Relaxed structures from a DFT study of an adlayer of N(CH3)2 on Al/Cu-terminated θ-CuAl2(101)

They can include metastable forms and reference structures, such as a clean host or a free molecule. Learned potentials proposed many of the starting structures, and made any amorphous part.

A slab (Al48C12Cu24H36N6), relaxed in rev-vdW-DF2 with the first 30 atoms held:
126
Lattice="12.0884 0 0 -3.0221 11.6434 0 0 0 25" pbc="T T F"
Al 3.979 2.763 6
Al 10.023 2.763 6
Al 0.957 6.644 6
Al 7.001 6.644 6
Al -2.065 10.525 6
Al 3.979 10.525 6
Cu 0 1.254 6.348
Cu 6.044 1.254 6.348
Cu 3.022 5.135 6.348
Cu 9.066 5.135 6.348
Cu 0 9.016 6.348
Cu 6.044 9.016 6.348
Al 0.957 3.626 6.696
Al 7.001 3.626 6.696
Al 3.979 7.507 6.696
Al 10.023 7.507 6.696
Al 0.957 11.388 6.696
Al 7.001 11.388 6.696
Al 2.065 1.235 7.896
Al 8.11 1.235 7.896
Al -0.957 5.116 7.896
Al 5.088 5.116 7.896
Al 2.065 8.997 7.896
Al 8.11 8.997 7.896
Cu 3.022 3.607 8.244
Cu 9.066 3.607 8.244
Cu 0 7.488 8.244
Cu 6.044 7.488 8.244
Cu 3.022 11.369 8.244
Cu 9.066 11.369 8.244
Al 5.058 2.085 8.608
Al 11.12 2.091 8.616
Al 2.03 5.956 8.598
Al 8.086 5.967 8.602
Al -1.012 9.825 8.567
Al 5.058 9.84 8.575
Al 0.946 11.326 9.619
Al 6.972 3.615 9.725
Al 3.968 7.482 9.739
Al 9.997 7.499 9.729
Al 6.959 11.379 9.695
Al 0.95 3.597 9.818
Cu 2.998 9.792 10.141
Cu 9.007 2.048 10.17
Cu 2.952 2.067 10.209
Cu -0.056 5.92 10.166
Cu 5.999 5.946 10.188
Cu 9.016 9.816 10.161
Al 0.972 0.448 10.495
Al 7.002 0.493 10.468
Al 10.052 4.349 10.485
Al 4.03 4.355 10.457
Al 1.014 8.224 10.484
Al 7.061 8.237 10.491
Al 11.103 1.942 11.55
Al 2.06 5.854 11.514
Al 8.12 5.891 11.544
Al -0.904 9.724 11.496
Al 5.108 9.739 11.493
Al 5.06 1.976 11.591
Cu 3.093 0.332 11.878
Cu 8.977 0.397 12.097
Cu 0.003 4.247 12.103
Cu 6.046 4.273 12.079
Cu 3.007 8.175 12.097
Cu 9.099 8.229 12.133
Al -1.294 6.534 12.223
Al 7.781 10.504 12.208
Al 1.952 10.564 12.24
Al 7.793 2.671 12.254
Al 4.664 6.444 12.283
Al 1.634 2.41 12.477
N 5.282 5.353 13.729
N -0.728 5.495 13.722
N 2.433 9.468 13.735
N 8.448 9.547 13.712
N 8.286 1.608 13.761
H 3.441 4.293 13.859
H -1.839 10.676 13.861
H 6.322 0.822 14.007
H 9.443 4.62 13.98
H 1.165 6.418 13.993
H 0.418 8.83 13.991
H 10.269 2.283 14.065
H 7.149 6.294 14.088
H 6.615 8.548 14.051
H 4.454 10.057 14.06
H 3.796 1.208 14.26
N 1.881 2.093 14.278
C 4.253 4.654 14.506
C -2.565 10.154 14.506
C 7.155 1.217 14.61
C 9.428 1.867 14.636
C 10.245 5.075 14.579
C 6.347 5.778 14.638
C 0.354 5.972 14.588
C 7.444 8.992 14.621
C 1.293 9.117 14.593
C 3.603 9.62 14.605
H 0.048 3.008 14.731
C 2.966 1.413 14.953
H 4.694 3.781 15.022
H 3.917 8.636 15.003
H 9.773 0.929 15.113
H 6.794 4.901 15.144
H 9.816 5.944 15.121
H -2.024 9.383 15.087
H 6.774 2.082 15.19
C 0.844 2.438 15.229
H 0.782 5.144 15.179
H 1.005 9.972 15.237
H 9.114 10.895 15.221
H 7.469 0.445 15.33
H 10.583 4.348 15.336
H 3.813 5.32 15.277
H -0.021 6.735 15.297
H 7.89 8.211 15.264
H 1.56 8.275 15.253
H 7.026 9.779 15.284
H 2.645 0.439 15.384
H 9.164 2.579 15.442
H 5.961 6.462 15.421
H 3.369 10.273 15.467
H 0.385 1.539 15.696
H 3.355 2.022 15.797
H 1.248 3.056 16.059

A slab (Al48C12Cu24H36N6), relaxed in rev-vdW-DF2 with the first 30 atoms held:
126
Lattice="12.0884 0 0 -3.0221 11.6434 0 0 0 25" pbc="T T F"
Al 3.979 2.763 6
Al 10.023 2.763 6
Al 0.957 6.644 6
Al 7.001 6.644 6
Al -2.065 10.525 6
Al 3.979 10.525 6
Cu 0 1.254 6.348
Cu 6.044 1.254 6.348
Cu 3.022 5.135 6.348
Cu 9.066 5.135 6.348
Cu 0 9.016 6.348
Cu 6.044 9.016 6.348
Al 0.957 3.626 6.696
Al 7.001 3.626 6.696
Al 3.979 7.507 6.696
Al 10.023 7.507 6.696
Al 0.957 11.388 6.696
Al 7.001 11.388 6.696
Al 2.065 1.235 7.896
Al 8.11 1.235 7.896
Al -0.957 5.116 7.896
Al 5.088 5.116 7.896
Al 2.065 8.997 7.896
Al 8.11 8.997 7.896
Cu 3.022 3.607 8.244
Cu 9.066 3.607 8.244
Cu 0 7.488 8.244
Cu 6.044 7.488 8.244
Cu 3.022 11.369 8.244
Cu 9.066 11.369 8.244
Al 5.064 2.085 8.602
Al 11.096 2.074 8.597
Al 8.054 5.944 8.567
Al 2.035 5.959 8.576
Al -0.986 9.847 8.608
Al 5.074 9.852 8.616
Al 10.012 7.445 9.619
Al 0.945 3.6 9.738
Al 6.974 3.617 9.73
Al 3.937 7.497 9.696
Al 0.928 11.377 9.725
Al 6.993 11.359 9.817
Cu -0.025 5.91 10.142
Cu 9.01 2.038 10.166
Cu 2.977 2.065 10.188
Cu 5.993 5.934 10.161
Cu 2.962 9.809 10.171
Cu 8.995 9.828 10.208
Al 1.008 0.473 10.456
Al 7.029 0.468 10.485
Al 10.078 4.342 10.483
Al 4.038 4.355 10.491
Al 7.014 8.21 10.495
Al 0.957 8.253 10.468
Al 5.098 2.009 11.544
Al 11.126 1.971 11.511
Al 8.16 5.842 11.496
Al 2.084 5.856 11.495
Al -0.986 9.736 11.59
Al 5.057 9.702 11.551
Cu 9.136 8.093 11.878
Cu 3.022 0.391 12.078
Cu 9.068 0.363 12.101
Cu -0.017 4.29 12.096
Cu 6.077 4.345 12.133
Cu 2.933 8.156 12.098
Al 7.777 2.654 12.226
Al 4.758 6.62 12.21
Al -1.08 6.674 12.241
Al 1.642 2.563 12.282
Al 1.738 10.425 12.252
Al 7.675 10.17 12.476
N 2.258 1.47 13.728
N 8.343 1.61 13.722
N -0.6 5.577 13.735
N 5.424 5.659 13.711
N 2.231 9.363 13.76
H 0.414 0.414 13.854
H 7.226 6.785 13.866
H 6.421 0.745 13.98
H 10.243 2.519 13.995
H 3.59 4.659 14.046
H 9.476 4.931 13.985
H 0.272 8.566 14.001
H 4.126 2.404 14.091
H 1.421 6.167 14.065
H 4.208 10.051 14.066
H -2.24 8.988 14.261
N 7.921 9.849 14.277
C 1.226 0.772 14.503
C 6.499 6.261 14.509
C 7.227 1.193 14.58
C 3.323 1.89 14.639
C 9.432 2.071 14.589
C 4.418 5.102 14.618
C 10.348 5.223 14.59
C 0.569 5.73 14.608
C 1.1 8.966 14.606
C 3.368 9.633 14.637
H 6.077 10.74 14.728
H 0.882 4.745 15.007
C 9.013 9.179 14.952
H -1.358 11.541 15.018
H 3.767 1.011 15.144
H 6.805 2.062 15.127
H 7.04 5.487 15.086
H 3.717 8.699 15.119
H 9.857 1.234 15.168
H 10.053 6.079 15.231
H 6.09 6.999 15.227
H 0.712 9.83 15.185
C 6.876 10.175 15.224
H 7.562 0.46 15.332
H 0.786 1.438 15.274
H 9.064 2.828 15.308
H 4.864 4.32 15.26
H 10.616 4.385 15.252
H 4 5.887 15.283
H 1.418 8.197 15.328
H 2.938 2.574 15.423
H 8.702 8.199 15.377
H 3.097 10.348 15.439
H 0.332 6.382 15.47
H 6.424 9.268 15.682
H 9.39 9.789 15.801
H 7.269 10.791 16.062

A slab (Al48C12Cu24H36N6), relaxed in rev-vdW-DF2 with the first 30 atoms held:
126
Lattice="12.0884 0 0 -3.0221 11.6434 0 0 0 25" pbc="T T F"
Al 3.979 2.763 6
Al 10.023 2.763 6
Al 0.957 6.644 6
Al 7.001 6.644 6
Al -2.065 10.525 6
Al 3.979 10.525 6
Cu 0 1.254 6.348
Cu 6.044 1.254 6.348
Cu 3.022 5.135 6.348
Cu 9.066 5.135 6.348
Cu 0 9.016 6.348
Cu 6.044 9.016 6.348
Al 0.957 3.626 6.696
Al 7.001 3.626 6.696
Al 3.979 7.507 6.696
Al 10.023 7.507 6.696
Al 0.957 11.388 6.696
Al 7.001 11.388 6.696
Al 2.065 1.235 7.896
Al 8.11 1.235 7.896
Al -0.957 5.116 7.896
Al 5.088 5.116 7.896
Al 2.065 8.997 7.896
Al 8.11 8.997 7.896
Cu 3.022 3.607 8.244
Cu 9.066 3.607 8.244
Cu 0 7.488 8.244
Cu 6.044 7.488 8.244
Cu 3.022 11.369 8.244
Cu 9.066 11.369 8.244
Al 5.083 2.102 8.613
Al 11.103 2.088 8.61
Al 8.051 5.936 8.573
Al 2.03 5.959 8.586
Al -0.989 9.849 8.598
Al 5.037 9.826 8.589
Al 10.023 7.454 9.629
Al 7.005 11.334 9.649
Al 0.946 3.617 9.745
Al 3.93 7.498 9.699
Al 0.923 11.397 9.704
Al 6.999 3.601 9.827
Cu 8.991 2.047 10.218
Cu 2.962 2.072 10.177
Cu -0.035 5.934 10.175
Cu 5.984 5.928 10.154
Cu 2.958 9.811 10.167
Cu 9 9.821 10.195
Al 0.966 0.491 10.447
Al 7.013 0.438 10.505
Al 10.088 4.333 10.455
Al 4.007 4.369 10.492
Al 0.965 8.246 10.483
Al 7.017 8.211 10.48
Al 5.072 1.985 11.535
Al 8.127 5.833 11.486
Al 2.08 5.906 11.531
Al 11.078 1.948 11.599
Al -1.009 9.73 11.574
Al 5.081 9.685 11.557
Cu 9.155 0.284 11.887
Cu 9.116 8.099 11.879
Cu 2.972 0.409 12.059
Cu 0.005 4.273 12.073
Cu 6.059 4.313 12.107
Cu 2.999 8.224 12.143
Al 4.774 6.626 12.196
Al 1.621 10.394 12.189
Al 1.606 2.538 12.265
Al -1.323 6.453 12.272
Al 7.682 2.426 12.435
Al 7.739 10.199 12.474
N 2.247 1.492 13.724
N -0.724 5.361 13.724
N 5.389 5.653 13.708
N 2.282 9.521 13.731
H 0.436 0.394 13.926
H 9.494 4.351 13.856
H 7.209 6.756 13.865
H 4.014 10.748 13.858
H 4.084 2.504 14.013
H 3.492 4.768 14.041
H 1.172 6.242 14.094
H 0.487 8.457 14.078
N 7.891 2.217 14.248
H -1.997 9.229 14.224
N 8.048 9.774 14.244
H 9.725 1.165 14.309
C 1.246 0.805 14.545
C 10.323 4.679 14.5
C 6.463 6.262 14.509
C 3.31 10.211 14.516
C 3.325 1.961 14.594
H 6.093 3.231 14.619
C 4.305 5.241 14.61
C 0.363 5.729 14.633
C 1.291 8.951 14.644
H 6.064 10.29 14.719
C 9.223 9.236 14.9
C 8.931 1.53 14.982
H 10.747 3.786 14.993
H 3.825 1.107 15.089
H 0.79 4.823 15.105
H 6.981 5.505 15.123
H 3.885 6.117 15.146
H 3.883 9.492 15.13
H -1.305 11.615 15.096
C 6.866 2.673 15.163
H 6.047 7.028 15.191
H 9.065 8.192 15.248
C 6.975 9.925 15.209
H 2.853 10.956 15.197
H 0.797 1.495 15.289
H 9.912 5.344 15.287
H 1.76 8.208 15.315
H 0.832 9.738 15.277
H 2.939 2.635 15.385
H 4.666 4.529 15.373
H 0 6.395 15.442
H 8.525 0.658 15.532
H 6.378 1.829 15.696
H 9.393 2.193 15.743
H 6.735 8.966 15.711
H 9.483 9.837 15.796
H 7.291 3.34 15.945
H 7.252 10.645 16.008

A slab (Al48C14Cu24H42N7), relaxed in rev-vdW-DF2 with the first 30 atoms held:
135
Lattice="12.0884 0 0 -3.0221 11.6434 0 0 0 25" pbc="T T F"
Al 3.979 2.763 6
Al 10.023 2.763 6
Al 0.957 6.644 6
Al 7.001 6.644 6
Al -2.065 10.525 6
Al 3.979 10.525 6
Cu 0 1.254 6.348
Cu 6.044 1.254 6.348
Cu 3.022 5.135 6.348
Cu 9.066 5.135 6.348
Cu 0 9.016 6.348
Cu 6.044 9.016 6.348
Al 0.957 3.626 6.696
Al 7.001 3.626 6.696
Al 3.979 7.507 6.696
Al 10.023 7.507 6.696
Al 0.957 11.388 6.696
Al 7.001 11.388 6.696
Al 2.065 1.235 7.896
Al 8.11 1.235 7.896
Al -0.957 5.116 7.896
Al 5.088 5.116 7.896
Al 2.065 8.997 7.896
Al 8.11 8.997 7.896
Cu 3.022 3.607 8.244
Cu 9.066 3.607 8.244
Cu 0 7.488 8.244
Cu 6.044 7.488 8.244
Cu 3.022 11.369 8.244
Cu 9.066 11.369 8.244
Al 5.035 2.065 8.581
Al 11.131 2.092 8.57
Al 2.042 5.962 8.591
Al 8.049 5.961 8.604
Al -1.005 9.846 8.551
Al 5.036 9.841 8.574
Al 6.968 3.57 9.717
Al 9.983 7.513 9.691
Al 0.966 11.331 9.659
Al 6.981 11.381 9.707
Al 0.935 3.614 9.792
Al 4 7.451 9.757
Cu 9.041 2.033 10.1
Cu 2.926 2.083 10.191
Cu -0.067 5.925 10.165
Cu 2.937 9.8 10.212
Cu 8.973 9.832 10.161
Cu 5.97 5.951 10.271
Al 4.096 4.284 10.445
Al 10.049 4.373 10.428
Al 0.949 0.472 10.462
Al 7.025 0.536 10.458
Al 1.042 8.143 10.517
Al 6.988 8.247 10.473
Al -0.961 9.712 11.42
Al 5.041 9.863 11.433
Al 5.07 1.899 11.522
Al 11.124 2.001 11.458
Al 2.046 5.745 11.504
Al 8.075 5.903 11.548
Cu 3.05 0.349 11.835
Cu 6.192 4.117 12.008
Cu 3.13 8.154 12.029
Cu 9.035 0.45 12.064
Cu -0.017 4.282 12.103
Cu 9.129 8.266 12.069
Al 8.231 2.89 12.24
Al -1.443 6.445 12.169
Al 7.54 10.247 12.252
Al 1.587 2.428 12.445
Al 1.52 10.16 12.369
Al 4.629 6.055 12.493
H -2.491 11.405 13.366
H 6.025 8.435 13.54
N 8.652 1.785 13.745
N -0.886 5.524 13.724
N 4.153 7.486 13.682
N 8.552 9.568 13.72
H 3.704 3.534 13.845
N 5.396 4.81 13.766
H 0.722 6.886 13.91
H 10.746 2.084 14.02
H 9.437 4.394 14.039
H 6.589 1.403 14.058
H 3.235 0.64 14.234
H 7.09 6.009 14.186
N 1.631 9.907 14.201
C -2.711 10.695 14.18
N 1.756 2.148 14.257
C 5.198 8.334 14.257
H 3.496 10.83 14.3
H 2.668 6.164 14.403
C 4.547 3.855 14.472
C 0.052 6.288 14.545
H -0.257 9.03 14.471
H 4.845 9.344 14.51
C 7.521 1.505 14.631
C 9.853 1.772 14.581
C 10.145 5.02 14.6
H 7.77 7.807 14.596
H -1.756 10.343 14.589
H 0.309 3.596 14.689
C 6.432 5.282 14.684
H 5.119 2.959 14.77
C 3.278 7.005 14.759
C 2.651 1.25 14.947
C 8.261 8.738 14.886
H 10.03 0.751 14.969
H 7.068 4.445 15.027
C 2.658 10.57 14.96
H 8.855 11.26 14.977
H 9.575 5.856 15.054
H 2.601 7.798 15.109
C 0.553 9.482 15.06
H 7.702 0.573 15.192
C 1.002 2.927 15.214
H 0.667 5.63 15.184
H -0.497 6.976 15.213
H 5.595 7.88 15.181
H 7.392 2.315 15.377
H 4.129 4.303 15.397
H 10.569 4.424 15.426
H 9.207 8.473 15.396
H 2.292 11.508 15.436
H 9.737 2.443 15.453
H 2.092 0.561 15.612
H 3.366 1.794 15.6
H 5.992 5.754 15.585
H 3.878 6.65 15.618
H 7.625 9.27 15.624
H 0.134 10.324 15.649
H 0.894 8.729 15.801
H 3.05 9.932 15.781
H 0.414 2.279 15.9
H 1.668 3.545 15.857

A slab (Al48C14Cu24H42N7), relaxed in rev-vdW-DF2 with the first 30 atoms held:
135
Lattice="12.0884 0 0 -3.0221 11.6434 0 0 0 25" pbc="T T F"
Al 3.979 2.763 6
Al 10.023 2.763 6
Al 0.957 6.644 6
Al 7.001 6.644 6
Al -2.065 10.525 6
Al 3.979 10.525 6
Cu 0 1.254 6.348
Cu 6.044 1.254 6.348
Cu 3.022 5.135 6.348
Cu 9.066 5.135 6.348
Cu 0 9.016 6.348
Cu 6.044 9.016 6.348
Al 0.957 3.626 6.696
Al 7.001 3.626 6.696
Al 3.979 7.507 6.696
Al 10.023 7.507 6.696
Al 0.957 11.388 6.696
Al 7.001 11.388 6.696
Al 2.065 1.235 7.896
Al 8.11 1.235 7.896
Al -0.957 5.116 7.896
Al 5.088 5.116 7.896
Al 2.065 8.997 7.896
Al 8.11 8.997 7.896
Cu 3.022 3.607 8.244
Cu 9.066 3.607 8.244
Cu 0 7.488 8.244
Cu 6.044 7.488 8.244
Cu 3.022 11.369 8.244
Cu 9.066 11.369 8.244
Al 5.033 2.049 8.568
Al 11.071 2.052 8.553
Al 2.033 5.947 8.557
Al 8.063 5.966 8.588
Al -0.953 9.848 8.643
Al 5.084 9.874 8.615
Al 0.922 3.569 9.583
Al 6.936 3.601 9.622
Al 3.976 7.474 9.605
Al 9.998 7.457 9.709
Al 0.977 11.349 9.823
Al 7.009 11.359 9.809
Cu 9.02 2.078 10.138
Cu 0.014 5.945 10.137
Cu 2.993 2.07 10.15
Cu 5.958 5.999 10.213
Cu 9.069 9.814 10.241
Cu 3.035 9.809 10.26
Al 7.078 8.267 10.45
Al 1.056 0.476 10.493
Al 7.099 0.487 10.484
Al 3.842 4.485 10.499
Al 1.167 8.197 10.479
Al 9.833 4.521 10.598
Al 11.174 1.995 11.432
Al 5.123 1.985 11.484
Al -0.828 9.81 11.603
Al 5.23 9.838 11.566
Cu -0.079 4.245 11.777
Cu 5.899 4.26 11.865
Al 7.83 5.815 11.866
Cu 3.357 7.965 11.931
Cu 9.215 8.12 12.029
Cu 3.061 0.519 12.145
Cu 9.137 0.538 12.133
Al 7.842 2.893 12.18
Al 1.921 3.011 12.165
Al -0.679 7.063 12.209
Al 1.802 5.976 12.268
Al 8.125 10.718 12.415
Al 2.131 10.786 12.374
Al 4.485 5.995 12.939
N 8.259 6.911 13.402
H 6.531 8.142 13.41
N 2.405 1.971 13.681
N 8.511 1.961 13.7
H 10.324 3.07 13.748
N 0.464 6.598 13.759
H 4.327 2.861 13.895
H 9.823 5.571 13.868
H 0.496 1.095 14.035
H 1.154 8.603 13.984
H -0.185 4.597 14.129
C 7.197 7.627 14.122
H 4.271 9.372 14.061
H 6.697 0.956 14.166
H -1.609 9.845 14.153
N 2.482 10.503 14.154
N 8.485 10.541 14.213
C 9.595 2.619 14.442
C 9.108 6.229 14.384
C 3.458 2.575 14.507
C 1.296 1.618 14.576
H 6.237 4.256 14.563
C 0.71 7.797 14.584
C 7.508 1.5 14.67
C 0.177 5.479 14.682
N 4.664 5.635 14.74
H 6.588 6.936 14.721
H 6.583 11.293 14.697
H 0.662 11.423 14.685
H 7.63 8.385 14.785
C 3.601 9.846 14.797
C -2.427 10.015 14.87
H 3.09 3.492 15.007
H 9.666 6.949 15.008
H -0.234 8.157 15.031
H 10.132 1.901 15.082
H 0.872 2.52 15.063
H 9.196 3.419 15.096
H 8.498 5.599 15.06
H 7.076 2.349 15.233
H 1.099 5.186 15.216
C 7.488 10.916 15.196
C 1.553 10.984 15.16
H 3.795 1.874 15.288
C 5.634 4.751 15.342
H 3.182 7 15.288
H 7.974 0.828 15.411
H 1.662 0.958 15.382
H -0.576 5.765 15.436
H 1.393 7.565 15.416
H 9.458 9.055 15.392
H 4.202 10.55 15.405
H 3.25 9.056 15.487
H -2.053 10.712 15.647
H 5.042 0.105 15.817
C 3.901 6.319 15.756
H 7.187 10.059 15.838
H 1.216 10.161 15.824
H 10.894 0.056 15.884
H 5.154 3.966 15.962
H 6.326 5.298 16.021
H 3.34 5.611 16.406
H 4.551 6.922 16.429

A slab (Al48C14Cu24H42N7), relaxed in rev-vdW-DF2 with the first 30 atoms held:
135
Lattice="12.0884 0 0 -3.0221 11.6434 0 0 0 25" pbc="T T F"
Al 3.979 2.763 6
Al 10.023 2.763 6
Al 0.957 6.644 6
Al 7.001 6.644 6
Al -2.065 10.525 6
Al 3.979 10.525 6
Cu 0 1.254 6.348
Cu 6.044 1.254 6.348
Cu 3.022 5.135 6.348
Cu 9.066 5.135 6.348
Cu 0 9.016 6.348
Cu 6.044 9.016 6.348
Al 0.957 3.626 6.696
Al 7.001 3.626 6.696
Al 3.979 7.507 6.696
Al 10.023 7.507 6.696
Al 0.957 11.388 6.696
Al 7.001 11.388 6.696
Al 2.065 1.235 7.896
Al 8.11 1.235 7.896
Al -0.957 5.116 7.896
Al 5.088 5.116 7.896
Al 2.065 8.997 7.896
Al 8.11 8.997 7.896
Cu 3.022 3.607 8.244
Cu 9.066 3.607 8.244
Cu 0 7.488 8.244
Cu 6.044 7.488 8.244
Cu 3.022 11.369 8.244
Cu 9.066 11.369 8.244
Al 11.082 2.083 8.55
Al 5.036 2.079 8.574
Al 2.013 5.946 8.581
Al 8.11 5.973 8.57
Al -0.979 9.843 8.592
Al 5.027 9.842 8.604
Al 0.965 3.568 9.658
Al 6.982 3.618 9.709
Al 3.946 7.453 9.714
Al 6.962 11.394 9.691
Al 10.002 7.494 9.793
Al 0.978 11.333 9.758
Cu 6.021 5.914 10.099
Cu 2.935 2.038 10.214
Cu 8.973 2.07 10.161
Cu -0.095 5.963 10.192
Cu 8.999 9.805 10.164
Cu 2.948 9.832 10.27
Al 1.072 8.165 10.445
Al 7.026 8.252 10.43
Al 1.042 0.38 10.518
Al 6.989 0.484 10.472
Al 4.006 4.417 10.456
Al 10.018 4.352 10.461
Al 11.127 1.949 11.418
Al 5.04 2.099 11.433
Al 2.05 5.781 11.52
Al 8.103 5.88 11.46
Al -0.976 9.627 11.505
Al 5.054 9.783 11.546
Cu 0.034 4.228 11.836
Cu 3.132 0.393 12.031
Cu 3.166 7.999 12.005
Cu 9.13 0.503 12.069
Cu 6.017 4.329 12.063
Cu 9.051 8.161 12.104
Al 5.191 6.758 12.237
Al 7.625 10.325 12.168
Al 7.537 2.479 12.253
Al 1.515 2.388 12.38
Al -1.434 6.307 12.445
Al 1.606 9.936 12.494
H 9.578 3.65 13.36
H 6.035 0.656 13.54
N 8.553 1.804 13.72
N 5.623 5.654 13.741
N 8.185 9.401 13.72
N 1.133 11.367 13.683
H 0.676 7.425 13.848
N 2.374 8.691 13.766
H -2.295 10.762 13.911
H 3.565 5.243 14.046
H 7.711 5.983 14.021
H 6.415 8.275 14.03
N 1.618 2.13 14.212
C 9.373 2.937 14.175
H 0.227 4.525 14.233
H 4.075 9.882 14.186
C 5.208 0.561 14.258
H 3.493 3.032 14.317
N -1.263 6.023 14.257
H -0.348 10.039 14.403
H -0.275 1.264 14.48
H 4.866 1.575 14.512
C 1.525 7.736 14.471
C 9.124 10.159 14.544
H 7.783 0.039 14.601
H 10.335 2.593 14.573
C 4.494 5.355 14.622
C 6.823 5.656 14.58
C 7.125 8.897 14.594
H 9.371 7.462 14.694
C 3.415 9.154 14.682
H 2.094 6.834 14.758
C 0.258 10.884 14.76
C 8.269 0.975 14.888
C -0.364 5.128 14.946
C 2.654 2.777 14.975
H 8.852 3.495 14.978
H 7.014 4.638 14.967
H 4.05 8.313 15.019
H 2.598 0.029 15.109
C 0.538 1.71 15.07
H 6.558 9.733 15.052
H 5.603 0.103 15.181
H 4.687 4.424 15.179
C 10.066 6.793 15.216
H -2.348 9.498 15.178
H 8.576 10.844 15.216
H 9.218 0.717 15.397
H 4.35 6.16 15.371
H 1.117 8.179 15.402
H 7.547 8.296 15.418
H 2.297 3.714 15.459
H 6.693 6.323 15.453
H 7.631 1.504 15.626
H -0.921 4.432 15.605
H 0.344 5.674 15.604
H 2.981 9.623 15.588
H 0.859 10.531 15.62
H 0.125 2.553 15.662
H 0.876 0.954 15.809
H 3.039 2.127 15.79
H 9.479 6.139 15.898
H -1.361 7.412 15.864

A slab (Al48C14Cu24H42N7), relaxed in rev-vdW-DF2 with the first 30 atoms held:
135
Lattice="12.0884 0 0 -3.0221 11.6434 0 0 0 25" pbc="T T F"
Al 3.979 2.763 6
Al 10.023 2.763 6
Al 0.957 6.644 6
Al 7.001 6.644 6
Al -2.065 10.525 6
Al 3.979 10.525 6
Cu 0 1.254 6.348
Cu 6.044 1.254 6.348
Cu 3.022 5.135 6.348
Cu 9.066 5.135 6.348
Cu 0 9.016 6.348
Cu 6.044 9.016 6.348
Al 0.957 3.626 6.696
Al 7.001 3.626 6.696
Al 3.979 7.507 6.696
Al 10.023 7.507 6.696
Al 0.957 11.388 6.696
Al 7.001 11.388 6.696
Al 2.065 1.235 7.896
Al 8.11 1.235 7.896
Al -0.957 5.116 7.896
Al 5.088 5.116 7.896
Al 2.065 8.997 7.896
Al 8.11 8.997 7.896
Cu 3.022 3.607 8.244
Cu 9.066 3.607 8.244
Cu 0 7.488 8.244
Cu 6.044 7.488 8.244
Cu 3.022 11.369 8.244
Cu 9.066 11.369 8.244
Al 5.047 9.848 8.55
Al 5.053 2.083 8.597
Al 11.138 2.098 8.614
Al 2.073 5.992 8.597
Al 8.045 5.953 8.559
Al -0.985 9.838 8.584
Al 10.001 7.471 9.58
Al 6.991 3.613 9.709
Al 0.966 11.326 9.666
Al 6.975 11.358 9.741
Al 0.974 3.61 9.83
Al 4.003 7.503 9.822
Cu 9.039 2.049 10.141
Cu -0.015 5.937 10.141
Cu 9.013 9.838 10.143
Cu 2.949 2.053 10.226
Cu 5.961 5.962 10.221
Cu 2.951 9.82 10.198
Al 7.044 0.482 10.399
Al 0.981 0.473 10.481
Al 4.069 4.302 10.461
Al 10.076 4.345 10.458
Al 6.951 8.276 10.494
Al 1.004 8.243 10.573
Al 5.111 9.87 11.412
Al 2.083 5.848 11.487
Al 8.106 5.863 11.464
Al 5.047 1.893 11.556
Al 11.129 1.988 11.55
Al -1.043 9.684 11.588
Cu 9.021 8.137 11.818
Cu 3.098 0.278 11.893
Cu 6.154 4.222 11.979
Cu 9.172 0.406 12.053
Cu -0.003 4.314 12.096
Al -1.349 6.56 12.104
Cu 3.081 8.311 12.097
Al 7.656 2.436 12.179
Al 7.973 10.466 12.404
Al 1.622 2.429 12.454
Al 4.652 6.239 12.47
Al 1.393 10.065 12.819
H 6.024 8.688 13.568
H 6.609 0.112 13.709
N 8.264 1.429 13.674
N 5.454 5 13.727
N -0.806 5.642 13.66
N 4.184 7.642 13.706
H 0.87 6.927 13.818
H 3.803 3.682 13.886
H 9.406 4.715 13.937
H 9.981 2.579 14.129
H 7.123 6.269 14.086
H 8.372 8.103 14.19
N 8.412 10.212 14.174
N 1.824 2.287 14.273
C 5.189 8.546 14.272
C 7.268 0.652 14.407
H 3.462 0.947 14.376
H 2.835 6.18 14.435
H -0.936 9.696 14.416
H 11.581 0.636 14.544
C 4.67 4.02 14.471
C 10.19 5.204 14.53
C 0.192 6.35 14.464
H 4.783 9.543 14.505
C 9.14 2.092 14.642
H 0.193 3.559 14.614
C 6.512 5.51 14.6
H 5.287 3.136 14.723
N 1.154 9.922 14.653
C 3.349 7.086 14.786
H 7.187 4.69 14.915
C 8.473 8.953 14.887
C 2.791 1.526 15.032
H 6.636 1.294 15.053
H 0.79 5.656 15.075
H 9.737 6.068 15.056
H -0.305 7.058 15.149
H 2.58 7.797 15.121
C 8.553 11.325 15.089
H 4.753 11.563 15.06
H 8.588 2.854 15.226
C 0.945 2.993 15.18
H 5.605 8.128 15.205
C -0.171 9.753 15.208
H 10.545 4.498 15.302
H 9.55 1.36 15.355
H 4.295 4.447 15.423
H 9.435 8.826 15.424
H 3.129 10.177 15.353
H 6.091 5.962 15.52
H 2.279 0.818 15.709
H 3.407 2.18 15.683
H 3.975 6.806 15.654
H 7.671 8.875 15.651
C 2.098 10.172 15.72
H -2.585 11.259 15.654
H 1.511 3.702 15.822
H -0.241 8.835 15.827
H 7.736 11.347 15.844
H 0.417 2.298 15.867
H -0.443 10.59 15.879
H 1.904 11.147 16.219
H 2.035 9.397 16.513
